Compound & Space group & Case & Theory & Remark & E$_{f}$ [eV/atom] \\
\hline
U2SbN2 & P-3m1 & - & DFT (PBEsol) & - & -1.1 \\
orthorhombic MoRu$_{2}$Co & Pmm2 & - & hybrid DFT (HSE06) & - & 0.2 \\
cubic Ag$_{3}$TlZrS$_{4}$ & P$\bar{4}$3m & - & DFT (r2SCAN) & - & -0.7 \\
ZnSnSSe & P63mc & - & vdW-DF-cx & doubtful: it includes the strain energy of another functional's geometry & -0.4 \\
tetragonal Ag$_{4}$InSnSb$_{2}$ & P$\bar{4}$m2 & - & PET-MAD-S 1.6 (machine-learned potential) & - & 0.1 \\
Hf3Mn2Ag & P4/mmm & - & DFT (PBEsol) & - & -0.2 \\
orthorhombic CaYCu$_{2}$Ga$_{4}$ & Amm2 & - & DFT (PBEsol) & - & -0.5 \\
rhombohedral Sc$_{2}$V$_{3}$Rh & R$\bar{3}$m & - & DFT (r2SCAN) & - & -0.2 \\
rhombohedral GaB$_{4}$N$_{3}$P$_{2}$ & R3m & - & revTPSS & doubtful: it includes the strain energy of another functional's geometry & -0.3 \\
trigonal Zr$_{2}$Pt$_{3}$S$_{3}$Se$_{7}$ & P3m1 & - & r²SCAN+D3(BJ) & - & -0.9 \\
orthorhombic PdTa$_{2}$O$_{6}$ & Cmmm & - & DFT (r2SCAN) & - & -2.4 \\
Sn3Sc2Se6 & P-31m & - & SOGGA & doubtful: it includes the strain energy of another functional's geometry & -0.9 \\
cubic RuAgP & F$\bar{4}$3m & - & RPA@r²SCAN & - & 0.2 \\
tetragonal Ba$_{2}$PdAg$_{3}$Ga$_{4}$ & P$\bar{4}$m2 & - & MS1 & doubtful: it includes the strain energy of another functional's geometry & -0.4 \\
triclinic HgGaAlSe$_{3}$Te & P1 & - & MS0 & - & -0.6 \\
Rb2NiF5 & P4/mmm & spins ferromagnetic & DFT (PBEsol) & doubtful & -2.3 \\
cubic NiAg$_{7}$ & Fm$\bar{3}$m & - & MACE-MPA-0 (machine-learned potential) & - & 0.1 \\
orthorhombic LaPtGaSi & Cmcm & - & hybrid DFT (HSE06) & - & -1.1 \\
Ag3CeSb2 & P-3m1 & - & hybrid DFT (HSE06) & doubtful: it includes the strain energy of another functional's geometry & -0.6 \\
orthorhombic Co$_{3}$PtCu$_{2}$ & Amm2 & - & DFT (r2SCAN) & doubtful: it includes the strain energy of another functional's geometry & 0.0 \\
rhombohedral In$_{4}$SeS$_{2}$ & R$\bar{3}$m & - & r²SCAN+rVV10 & - & -0.5 \\
trigonal NiAu$_{3}$InBi & P3m1 & - & PET-OMat-S (machine-learned potential) & - & 0.0 \\
TaSiSe2 & P63/mmc & - & DFT (r2SCAN) & - & -0.3 \\
orthorhombic Mn$_{4}$Fe$_{2}$GaSn & Pmmm & - & DFT (r2SCAN) & doubtful: it includes the strain energy of another functional's geometry & 0.1 \\